orthorhombic SnGeO4 (Cmmm), valence-band holes | r2SCAN+SOC | absolute Seebeck coefficient S(T = 300 K) at doping level N = 1e+18 cm⁻³ 540 μV K⁻¹ | absolute Seebeck coefficient S(T = 300 K) at doping level N = 1e+19 cm⁻³ 343 μV K⁻¹ | absolute Seebeck coefficient S(T = 300 K) at doping level N = 1e+20 cm⁻³ 161 μV K⁻¹ | absolute Seebeck coefficient S(T = 300 K) at doping level N = 1e+21 cm⁻³ 48 μV K⁻¹
Ba5Sn3 (I4/mcm), holes | HSE06+SOC | absolute Seebeck coefficient S(T = 300 K) at doping level N = 1e+18 cm⁻³ 47 μV K⁻¹ | absolute Seebeck coefficient S(T = 300 K) at doping level N = 1e+19 cm⁻³ 51 μV K⁻¹ | absolute Seebeck coefficient S(T = 300 K) at doping level N = 1e+20 cm⁻³ 64 μV K⁻¹ | absolute Seebeck coefficient S(T = 300 K) at doping level N = 1e+21 cm⁻³ 4 μV K⁻¹
tetragonal AgGaGeSe4 (I-4), valence-band holes | HSE06+SOC | absolute Seebeck coefficient S(T = 300 K) at doping level N = 1e+18 cm⁻³ 498 μV K⁻¹ | absolute Seebeck coefficient S(T = 300 K) at doping level N = 1e+19 cm⁻³ 317 μV K⁻¹ | absolute Seebeck coefficient S(T = 300 K) at doping level N = 1e+20 cm⁻³ 198 μV K⁻¹ | absolute Seebeck coefficient S(T = 300 K) at doping level N = 1e+21 cm⁻³ 109 μV K⁻¹
monoclinic InSbS4 (P2/m), valence-band holes | HSE06+SOC | absolute Seebeck coefficient S(T = 300 K) at doping level N = 1e+18 cm⁻³ 532 μV K⁻¹ | absolute Seebeck coefficient S(T = 300 K) at doping level N = 1e+19 cm⁻³ 335 μV K⁻¹ | absolute Seebeck coefficient S(T = 300 K) at doping level N = 1e+20 cm⁻³ 152 μV K⁻¹ | absolute Seebeck coefficient S(T = 300 K) at doping level N = 1e+21 cm⁻³ 43 μV K⁻¹
rhombohedral NaSmS2 (R-3m), valence-band holes | r2SCAN+SOC | absolute Seebeck coefficient S(T = 300 K) at doping level N = 1e+18 cm⁻³ 615 μV K⁻¹ | absolute Seebeck coefficient S(T = 300 K) at doping level N = 1e+19 cm⁻³ 420 μV K⁻¹ | absolute Seebeck coefficient S(T = 300 K) at doping level N = 1e+20 cm⁻³ 240 μV K⁻¹ | absolute Seebeck coefficient S(T = 300 K) at doping level N = 1e+21 cm⁻³ 90 μV K⁻¹
tetragonal Sr3TiO5 (I4/mcm), conduction electrons | r2SCAN+SOC | absolute Seebeck coefficient S(T = 300 K) at doping level N = 1e+18 cm⁻³ -598 μV K⁻¹ | absolute Seebeck coefficient S(T = 300 K) at doping level N = 1e+19 cm⁻³ -400 μV K⁻¹ | absolute Seebeck coefficient S(T = 300 K) at doping level N = 1e+20 cm⁻³ -212 μV K⁻¹ | absolute Seebeck coefficient S(T = 300 K) at doping level N = 1e+21 cm⁻³ -78 μV K⁻¹
triclinic CaPO3F·2H2O (P-1), valence-band holes | r2SCAN+SOC (remark: The holes are so heavy that they may hop rather than move in bands, which the calculation assumes) | absolute Seebeck coefficient S(T = 300 K) at doping level N = 1e+18 cm⁻³ 758 μV K⁻¹ | absolute Seebeck coefficient S(T = 300 K) at doping level N = 1e+19 cm⁻³ 559 μV K⁻¹ | absolute Seebeck coefficient S(T = 300 K) at doping level N = 1e+20 cm⁻³ 361 μV K⁻¹ | absolute Seebeck coefficient S(T = 300 K) at doping level N = 1e+21 cm⁻³ 159 μV K⁻¹
Sb2O3 (Pccn), electrons | HSE06+SOC | absolute Seebeck coefficient S(T = 300 K) at doping level N = 1e+18 cm⁻³ -434 μV K⁻¹ | absolute Seebeck coefficient S(T = 300 K) at doping level N = 1e+19 cm⁻³ -250 μV K⁻¹ | absolute Seebeck coefficient S(T = 300 K) at doping level N = 1e+20 cm⁻³ -108 μV K⁻¹ | absolute Seebeck coefficient S(T = 300 K) at doping level N = 1e+21 cm⁻³ -29 μV K⁻¹